Calculations on hexagonal HfNi$_{6}$Ge in P-6m2, hexagonal with r2SCAN+rVV10 yield a near-Fermi-level density of states (DOS, window half-width ≈ 0.2 eV) of 0.471 states/eV per atom.